First-principles data

Compound; Symmetry; System; Functional; Remark; Result
adsorbate-free W (110) facet; -; "surface W atom (bonded to 10 W, and to 2 C of the adsorbate; 0.2 Å above the adsorbate-free surface's top heavy atom) beside reacted tricarbonyl(2,3-dimethylbutadiene)ruthenium (split into C8H10O2Ru (on W) and CO (on W)), surface coverage 0.88 nm⁻²"; r²SCAN on r²SCAN+rVV10 geometries; other products may be lower; "Bader atomic charge q(W) in the electronic ground state 0.55 e; final-state partial charge on W from Bader analysis, including the charge of the core hole -0.03 e"
W(001)/Hf0.5Zr0.5O2/W(001) heterostructure with Hf0.5Zr0.5O2 in the orthorhombic phase; -; "W atom (bonded to 13 W at 2.59 to 3.26 Å; 1.4 Å into the electrode from the electrode's outer plane that the polarization points towards) in a stack"; r²SCAN; one small model of the interface; net atomic charge of W from Bader analysis of the ground state 0.01 e
elemental rhodium; Fm-3m, #225; vacancy-assisted W migration, substitutional on the Rh site, paired with V_Rh; r²SCAN; -; "q_Bader(W) at the transition state 1.16 e; transition-state tungsten magnetic moment 0.0 μ_B; V_rel (saddle point) -0.9 Å3; minimum W-Rh distance at the transition state 2.43 angstrom"
2H-tungsten(IV) sulfide; -; Cl at the S position (Cl_S), 2H polytype, at the measured lattice, charge +1, atom: W with 5 S at 2.39 to 2.40 Å and 1 Cl at 2.47 Å, 2.5 Å from the defect; r²SCAN; -; "ground-state q_Bader(W) 1.35 e; Δq_Bader(W) relative to the pristine bulk -0.01 e"
divanadium nitride; P-31m, #162; vacancy-assisted W migration, on the V sublattice, in a pair with one V vacancy; r²SCAN; -; "q_Bader(W) at the transition state 0.42 e; transition-state tungsten magnetic moment 0.04 μ_B; V_rel (saddle point) -0.5 Å3; minimum W-N distance at the transition state 2.00 angstrom; minimum W-V distance at the transition state 2.54 angstrom"
amorphous HfO2 layer contacted on both sides by W(110); -; "W atom (bonded to 1 O at 2.12 Å and 10 W at 2.61 to 3.29 Å; in the electrode's outer plane) in a stack"; r²SCAN; "one small model of the interface; the stack has a lower, rebuilt form"; net atomic charge of W from Bader analysis of the ground state 0.25 e
amorphous Al2O3 with 7.2 OH per nm²; -; W atom (bonded to O and 4 Cl, and to O of the surface) of intact adsorbed WOCl4, coverage 0.90 per nm²; r²SCAN on r²SCAN+rVV10 geometries; "one small patch, and a learned potential made the glass; the surface is metastable, as it has a lower form; a bond of the surface opens"; Bader atomic charge q(W) in the electronic ground state 2.65 e
IrAl; Pm-3m, #221; substitutional W on the Ir sublattice at an anti-phase boundary on (110), 1/2[1-11] shift, after a sideways translation away from the ideal geometry; r²SCAN; this method probably overstates the magnetism; "net atomic charge of W from Bader analysis, site nearest the fault plane -0.83 e; d_min(W–X) at the site nearest the fault plane, X = any neighboring atom 2.61 angstrom; Bader charge on W in the bulk-like region far from the fault -2.15 e; shortest bond length of W in the bulk-like region away from the fault 2.573 angstrom; relaxation volume far from the fault 2.3 Å3"